Calculated properties

KNa3H4S4 [P1] by GGA-PBEsol -> median optical excitation energy 7.466 eV, formation energy referenced to the Pmc21 phases of KHS and NaHS 4.626 meV/atom
Sn₅PbO₈ [P2/m] by HSE06 hybrid DFT -> median optical excitation energy 6.039 eV
Sn₂Ge₃STe₄ [Cm] by HSE06 hybrid DFT -> median optical excitation energy 2.416 eV
CaAu₂SiS₄ [I222] by DFT-LDA -> median optical excitation energy 5.095 eV